Calculated properties

Within G₀W₀@r2SCAN + r2SCAN relaxation energies, Ag on Si's site in Si2ON2 (Cmc21) (remark: less sure for a partly filled d or f shell; an unsure finite-size correction; the host's gap may be too narrow; not converged with the cell's size; not checked against measurements) is found to have a triple acceptor level (2-/3-) above Ev of 4.93 eV.
Within r2SCAN+rVV10, Cr adatom on free-standing monolayer h-BN (remark: the electrons may not be bound; such values missed their lab check) is found to have an acceptor level (0/-) above Ev of 5.26 eV and a vacuum-referenced (0/-1) charge transition level of -0.78 eV.